Relaxed structures from a DFT study of the recoil ejection of Cl from the surface of initially bare Cu(110), then modified (added Cl: 11.2 per nm²)

They can include metastable forms, forms that only their symmetry keeps from distorting, and reference structures, such as a clean host or a free molecule. Many lattices were held, and may come from another functional. Learned potentials proposed many of the starting structures, and made any amorphous part.

A slab (8 Cl and 64 Cu atoms), relaxed in r2SCAN with the first 24 atoms held:
72
Lattice="10.07 0 0 0 7.1206 0 0 0 26" pbc="T T F"
Cu 1.259 1.78 2
Cu 3.776 1.78 2
Cu 6.294 1.78 2
Cu 8.811 1.78 2
Cu 1.259 5.34 2
Cu 3.776 5.34 2
Cu 6.294 5.34 2
Cu 8.811 5.34 2
Cu 0 0 3.259
Cu 2.518 0 3.259
Cu 5.035 0 3.259
Cu 7.552 0 3.259
Cu 0 3.56 3.259
Cu 2.518 3.56 3.259
Cu 5.035 3.56 3.259
Cu 7.552 3.56 3.259
Cu 1.259 1.78 4.518
Cu 3.776 1.78 4.518
Cu 6.294 1.78 4.518
Cu 8.811 1.78 4.518
Cu 1.259 5.34 4.518
Cu 3.776 5.34 4.518
Cu 6.294 5.34 4.518
Cu 8.811 5.34 4.518
Cu 7.549 0.001 5.781
Cu 2.519 3.56 5.819
Cu 5.04 3.562 5.809
Cu 7.551 3.56 5.802
Cu 10.069 3.562 5.799
Cu 0.002 7.119 5.776
Cu 2.52 7.119 5.81
Cu 5.035 7.118 5.813
Cu 1.264 1.79 7.072
Cu 3.773 1.78 7.08
Cu 6.284 1.795 7.095
Cu 8.809 1.783 7.077
Cu 1.274 5.331 7.101
Cu 3.778 5.336 7.079
Cu 6.289 5.327 7.113
Cu 8.806 5.34 7.068
Cu 0.021 0.006 8.267
Cu 7.524 0.013 8.291
Cu 10.06 3.565 8.348
Cu 2.529 0.003 8.384
Cu 5.019 0.002 8.385
Cu 2.521 3.557 8.42
Cu 5.004 3.554 8.395
Cu 7.576 3.558 8.388
Cu 1.259 1.761 9.615
Cu 6.286 1.779 9.601
Cu 8.843 1.755 9.619
Cu 3.761 5.339 9.641
Cu 6.278 5.338 9.615
Cu 1.268 5.373 9.59
Cu 8.798 5.411 9.58
Cu 3.741 1.774 9.653
Cu 10.059 3.588 10.804
Cu 7.622 3.558 10.926
Cu 5.012 7.109 10.948
Cu 2.488 0.12 11.015
Cu 4.892 3.562 11.009
Cu 2.456 3.332 11.092
Cl 8.83 0.021 11.163
Cl 6.263 1.771 11.914
Cl 1.296 5.342 11.866
Cl 6.359 5.27 11.947
Cu 0.418 1.476 11.987
Cl 9.014 3.288 12.789
Cl 3.861 6.956 12.944
Cl 3.688 3.514 13.101
Cu 2.51 1.698 13.301
Cl 0.745 0.759 14.143
